amorphous Al2O3 with 7.2 OH per nm², surface Al atom (bonded to 5 O, and to N of the adsorbate; 1.9 Å below the adsorbate-free surface's top heavy atom) beside intact adsorbed HNEtMe, coverage 0.90 per nm² | r2SCAN+rVV10 (remark: one small patch, and a learned potential made the glass; the surface is metastable, as it has a lower form) | smallest bond length d(Al–O): 1.83 Å | d_max(Al–O): 2.15 Å | Al–N bond length to the adsorbate: 2.04 Å